DFT results

| Formula | Space group | System | Functional | Isotropic ¹⁹F hyperfine coupling a [MHz] | Axial ¹⁹F hyperfine coupling b (A∥ = a + 2b) [MHz] | Net spin on the atom (in its Voronoi cell) [electrons] |
|---|---|---|---|---|---|---|
| monoclinic hafnium oxide | P2$_{1}$/c | lanthanum–fluorine complex (La$_\text{Hf}$–F$_\text{O}$), charge +1, spin 1/2, on the O site with 3 Hf at a mean 2.08 Å, about C1 symmetry, nucleus: F with 2 Hf at 2.08 to 2.23 Å and 1 La at 2.32 Å, part of the defect, 3.11 Å from the atom with the most spin | DD-PBE0 on HSE06 geometries | -0.06 | 1.30 | 0.000 |